Calculated properties

When Nb₂VNi (Ama2) (+0.8% [010] uniaxial strain) is calculated with r²SCAN, the atomic volume is 15.1 Å3/atom.

We ran r²SCAN on Au4Ge (P4/nbm) and found that its atomic volume is 18.7 Å3/atom.

When PbHfSe₃ (Pm3̄m) is calculated with MS2, the atomic volume is 27.3 Å3/atom.

We ran rev-vdW-DF2 on MgV₂O₂F₈ (C2/m) (biaxial ε∥ = +1%, (001) plane) and found that its atomic volume is 14.4 Å3/atom.